Simulation summary

Ge(100)-(2×1):Cl with Cl–Ge–Ge–Cl dimers, O atom (in O4Ru; bonded to Ru) of reacted RuO4 (inserted into a surface bond), coverage 0.78 × 10¹⁴ cm⁻² / r²SCAN+rVV10 (remark: other products may be lower) / bond length O-Ru: 1.63 Å / height above the adsorbate-free surface's top heavy atom: 0.7 Å